First-principles data

According to HSEsol, BaAg₂O₂ (I4₁/amd, #141) has a magnetic moment per atom of 0.00 μB per atom.

At the r2SCAN+rVV10 level, 2H-tungsten disulfide (P6₃/mmc, #194) shows a magnetic moment per atom of 0.00 μB per atom.

According to DFT-r2SCAN, KAg₃Al₂ (Cmcm, #63) has a magnetic moment per atom of 0.00 μB per atom.

According to DFT-HSE06, LiLa2TaO6 (P21/c) has a magnetic moment per atom of 0.00 μB per atom.

According to DFT-r2SCAN, Pt3Si (C2/m) has a magnetic moment per atom of 0.00 μB per atom.

At the DFT-HSE06 level, eulytite-type bismuth germanate shows a magnetic moment per atom of 0.00 μB per atom.

According to r2SCAN+U+rVV10, CrNbO₅ (P4/n, #85) has a magnetic moment per atom of 0.14 μB per atom.

According to r2SCAN+rVV10, La₂SbO (P4/nmm, #129) has a magnetic moment per atom of 0.00 μB per atom.